Simulation summary

Y₂Fe₄Si₃Ge [Amm2], biaxial ε∥ = -1.2%, (001) plane; SCAN; computed energy band gap: 0.0 eV
Pb₂BiSbSe₅ [Cm], constrained to the Sn₂BiSbSe₅ lattice; DFT-r2SCAN; computed energy band gap: 0.4 eV
LaYPS [R3m]; DFT-HSE06; computed energy band gap: 0.0 eV
K₂AcLaS₄ [P2/m]; AM05; computed energy band gap: 2.7 eV
ScGe₂SbSe₅ [Cm]; DFT-HSE06; computed energy band gap: 1.1 eV
HgGa₄P₄Se [R3m]; DFT-HSE06; computed energy band gap: 1.7 eV
Zr6Ti4AgPd [I4/mmm]; WC; computed energy band gap: 0.0 eV
ScSbSe₃ [P2₁/m]; vdW-DF-cx; computed energy band gap: 0.6 eV
In₂Al₂PAs₃ [P4̄m2], constrained to the In₂Al₂PSb₃ lattice; DFT-PBEsol; computed energy band gap: 0.0 eV
MgZn₄Se₂Te₃ [R3m]; HISS; computed energy band gap: 2.0 eV
TaTe₂H [R3m]; HSE06+D3; computed energy band gap: 1.8 eV
NbPd₄ [I4/m], biaxial ε∥ = -1.5%, (001) plane; DFT-r2SCAN; computed energy band gap: 0.0 eV
Ru₂GaAl [P4/mmm]; DFT-r2SCAN; computed energy band gap: 0.0 eV
scheelite lutetium orthovanadate, biaxial ε∥ = +2.4%, (110) plane; r²SCAN-L; computed energy band gap: 2.5 eV [lab value: unstrained LuVO4 (I41/amd): band gap = 3.8 eV (single crystal)]
Ca₃Sn₂O₇ [Cmmm]; DFT-HSE06; computed energy band gap: 3.6 eV
ZnAl2GeN4 [Pm], on the lattice of ZnAl2SnN4; DFT-PBEsol; computed energy band gap: 1.1 eV
Ti2Ge3C5 [P3m1]; DFT-HSE06; computed energy band gap: 1.6 eV
MgLa2ZrO6 [R3]; mBEEF; computed energy band gap: 4.8 eV
HfZrS₂Te₂ [P3̄m1], biaxial ε∥ = +1.5%, (0001) plane; r²SCAN-L; computed energy band gap: 0.0 eV
hexagonal zinc sulfide, +2.25% [0001]/[112̄0] shear strain; PBEsol+D3(BJ); computed energy band gap: 2.0 eV [lab value: unstrained ZnS (2H, P63mc): band gap = 3.91 eV (2 K, gap at Gamma)]
NaNbS₂ [P6̄m2]; DFT-HSE06; computed energy band gap: 1.0 eV
rock-salt strontium oxide [Fm3̄m], biaxial ε∥ = +2.4%, (110) plane; DFT-HSE06; computed energy band gap: 4.7 eV [lab value: unstrained SrO (Fm-3m): band gap = 5.8 eV]
Y₂CuPt [Fm3̄m]; N12-SX; computed energy band gap: 0.0 eV
Sc₂GaN₃ [I4/mmm], biaxial ε∥ = +2%, (001) plane; DFT-HSE06; computed energy band gap: 1.5 eV